DFT results

## gas-phase reaction Si(CH3)3(OCH(CH2N(CH3)2)(CH3)) → CH3N(CH3)CH2CHCH2 + Si(CH3)3(OH)
transition-state theory on PBE0-D3(BJ) with Lindemann falloff results
remark: the same calculation in ωB97M-V missed its lab check on main-group rates
log₁₀ of the unimolecular rate constant k_uni (s⁻¹) at 300 °C in 100 Pa of N2: -9.7

## the gas-phase reaction Mo((CH3)3CN)2(N(CH3)2)2 → MoH((CH3)3CN)2(N(CH3)2) + CH3NCH2
transition-state theory on ωB97M-V//PBE0-D3(BJ) with Lindemann falloff results
remark: this method missed its lab check on main-group rates
log₁₀ of the unimolecular rate constant k_uni (s⁻¹) at 300 °C in 100 Pa of N2: -5.4